We ran PBEsol on the (1 1 0) B1 cerium monosulfide surface (film 11.9 angstroms in thickness) and found that its average nearest-neighbor distance is 2.762 Å, its slab thickness between the outermost nuclei is 10.04 Å and its shortest interatomic contact is 2.693 Å. We ran PBEsol on the (11-20) rhombohedral ZnBe<sub>3</sub>S<sub>2</sub>Se<sub>2</sub> surface [R3m] (film 7.2 angstroms in thickness) and found that its average nearest-neighbor distance is 2.123 Å, its slab thickness between the outermost nuclei is 6.493 Å and its shortest interatomic contact is 2.014 Å. When a two-dimensional crystal of ZrPt<sub>3</sub>Se<sub>8</sub> (zirconium platinum selenide) is calculated with PBEsol, the average nearest-neighbor distance is 2.522 Å, the thickness excluding van der Waals radii is 2.968 Å, the lattice parameter along the a axis is 7.308 Å, the average distance between Pt and its 6 nearest neighbours is 2.512 Å and the average distance between Zr and its 6 nearest neighbours is 2.694 Å. We ran LDA on a (1 1 0) slab of tetragonal Sc<sub>3</sub>InAlN<sub>5</sub> (scandium indium aluminum nitride) [I4mm] (film 4.4 angstroms in thickness) and found that its average nearest-neighbor distance is 2.068 Å, its slab thickness between the outermost nuclei is 2.319 Å and its shortest interatomic contact is 1.930 Å. We ran LDA on the (1 1 0) tetragonal intermetallic CuCoAl<sub>2</sub> surface [P4/mmm] (film 8.0 angstroms in thickness) and found that its average nearest-neighbor distance is 2.408 Å, its slab thickness between the outermost nuclei is 6.202 Å and its shortest interatomic contact is 2.324 Å. When the (1 0 1) CuAl2-type NiTa<sub>2</sub> surface (film 7.7 angstroms in thickness) is calculated with PBE, the average nearest-neighbor distance is 2.536 Å, the slab thickness between the outermost nuclei is 6.043 Å and the shortest interatomic contact is 2.417 Å. We ran PBE on the (0 1 0) monoclinic PbLiOI surface [C2/m] (film 6.1 angstroms in thickness) and found that its average nearest-neighbor distance is 2.146 Å, its slab thickness between the outermost nuclei is 5.296 Å and its shortest interatomic contact is 1.793 Å. When the (010) surface of Ge2Sb2Se5 [Cm] (5.6 Å film) is calculated with LDA, the average nearest-neighbor distance is 2.538 Å, the slab thickness between the outermost nuclei is 3.111 Å and the shortest interatomic contact is 2.470 Å. When the (11-20) surface of In3P2Sb [P3m1] (6.5 Å film) is calculated with PBEsol, the average nearest-neighbor distance is 2.583 Å, the slab thickness between the outermost nuclei is 5.268 Å and the shortest interatomic contact is 2.514 Å. We ran PBE on the (110) surface of WMoGeSi3 [P4mm] (9.2 Å film) and found that its average nearest-neighbor distance is 2.542 Å, its slab thickness between the outermost nuclei is 7.305 Å and its shortest interatomic contact is 2.472 Å. When a two-dimensional crystal of orthorhombic antimony trisulfide [Pnma] (1L nanosheet) is calculated with PBE+D3(BJ), the average nearest-neighbor distance is 2.527 Å, the thickness excluding van der Waals radii is 5.139 Å, the lattice parameter along the a axis is 3.824 Å and the b lattice parameter is 10.59 Å. When the (10-10) surface of AuCuSn2 [P-3m1] (11.0 Å film) is calculated with PBEsol, the average nearest-neighbor distance is 2.647 Å, the slab thickness between the outermost nuclei is 9.375 Å and the shortest interatomic contact is 2.617 Å.